Crystal & Symmetry & System & Functional & Remark & Result \\
\hline
trigonal Li2CuHgSb2 & P3m1, No. 156 & (1,1) superlattice & SevenNet-0 (machine-learned potential) & - & arithmetic mean of the Voigt and Reuss shear moduli 9.89 GPa; modulus of elasticity (Hill average) 27.91 GPa; Γ-point frequency of the computational cell's topmost phonon branch 258.0 cm^-1 \\
alpha-beryllium chloride & Ibam, No. 72 & - & PBE+D3(BJ) & - & arithmetic mean of the Voigt and Reuss shear moduli 7.04 GPa; modulus of elasticity (Hill average) 17.52 GPa; Voigt-Reuss-Hill Poisson ratio ν_VRH 0.244 \\
orthorhombic FePtPdNi & Pmmm, No. 47 & - & EAM (force field) & - & arithmetic mean of the Voigt and Reuss shear moduli 52.19 GPa; modulus of elasticity (Hill average) 143.7 GPa \\
tetragonal CoNiSi2Ge2 & P4/mmm, No. 123 & (2,2) superlattice & PET-OMat-S (machine-learned potential) & - & arithmetic mean of the Voigt and Reuss shear moduli 42.41 GPa; modulus of elasticity (Hill average) 114.9 GPa; elastic stiffness c11 194.9 GPa; elastic stiffness c12 96.43 GPa; elastic stiffness c13 104.7 GPa; elastic stiffness c33 181.8 GPa \\
monoclinic WMoP2Sb2 & Cm, No. 8 & - & MACE-MPA-0 (machine-learned potential) & - & arithmetic mean of the Voigt and Reuss shear moduli 55.78 GPa; modulus of elasticity (Hill average) 145.3 GPa; Γ-point frequency of the computational cell's topmost phonon branch 315.4 cm^-1; Voigt-Reuss-Hill Poisson ratio ν_VRH 0.303; longitudinal wave velocity of the polycrystalline aggregate 4.713 km s⁻¹; vt (polycrystal) 2.506 km s⁻¹ \\
monoclinic Hf2Zr2CN3 & Cm, No. 8 & (4,4) superlattice & PET-OMat-S (machine-learned potential) & - & arithmetic mean of the Voigt and Reuss shear moduli 145.8 GPa; modulus of elasticity (Hill average) 362.9 GPa; Voigt-Reuss-Hill Poisson ratio ν_VRH 0.245; longitudinal wave velocity of the polycrystalline aggregate 6.519 km s⁻¹; vt (polycrystal) 3.790 km s⁻¹; Debye temperature (elastic) 544.8 K \\
CsKPtC2 & P2/m & 1 + 1 superlattice & PET-OMAD-S (machine-learned potential) & - & arithmetic mean of the Voigt and Reuss shear moduli 16.10 GPa; modulus of elasticity (Hill average) 42.50 GPa; Voigt-Reuss-Hill Poisson ratio ν_VRH 0.320; longitudinal wave velocity of the polycrystalline aggregate 3.486 km s⁻¹; vt (polycrystal) 1.794 km s⁻¹; Debye temperature (elastic) 202.0 K \\
orthorhombic Hf2GeSiO8 & Cmmm, No. 65 & - & MACE-MPA-0 (machine-learned potential) & - & arithmetic mean of the Voigt and Reuss shear moduli 115.6 GPa; modulus of elasticity (Hill average) 293.4 GPa; Γ-point frequency of the computational cell's topmost phonon branch 802.2 cm^-1; Voigt-Reuss-Hill Poisson ratio ν_VRH 0.269; longitudinal wave velocity of the polycrystalline aggregate 6.943 km s⁻¹; vt (polycrystal) 3.901 km s⁻¹ \\
Mn2NiCuBi2 & P-4m2 & - & SevenNet-0 (machine-learned potential) & - & arithmetic mean of the Voigt and Reuss shear moduli 21.15 GPa; modulus of elasticity (Hill average) 58.48 GPa; elastic stiffness c11 112.3 GPa; elastic stiffness c12 69.34 GPa; elastic stiffness c13 67.96 GPa; elastic stiffness c33 113.0 GPa \\
trigonal YScIn & P3m1, No. 156 & (2,2) superlattice & SevenNet-0 (machine-learned potential) & - & arithmetic mean of the Voigt and Reuss shear moduli 8.96 GPa; modulus of elasticity (Hill average) 25.51 GPa; Γ-point frequency of the computational cell's topmost phonon branch 147.9 cm^-1; Voigt-Reuss-Hill Poisson ratio ν_VRH 0.423; longitudinal wave velocity of the polycrystalline aggregate 3.571 km s⁻¹; vt (polycrystal) 1.301 km s⁻¹ \\
tetragonal Fe2Pt4CuNi & P4/mmm, No. 123 & (1,1) superlattice & MACE-MPA-0 (machine-learned potential) & not the ground state & arithmetic mean of the Voigt and Reuss shear moduli 83.20 GPa; modulus of elasticity (Hill average) 221.0 GPa; elastic stiffness c11 355.1 GPa; elastic stiffness c12 126.0 GPa; elastic stiffness c13 180.7 GPa; elastic stiffness c33 254.1 GPa \\
trigonal Ge2S3Se & P3m1, No. 156 & - & PET-MAD-S 1.6+D3(BJ) (machine-learned potential) & - & arithmetic mean of the Voigt and Reuss shear moduli 21.64 GPa; modulus of elasticity (Hill average) 55.22 GPa; elastic stiffness c11 137.0 GPa; elastic stiffness c12 55.56 GPa; elastic stiffness c13 10.96 GPa; elastic stiffness c33 36.37 GPa \\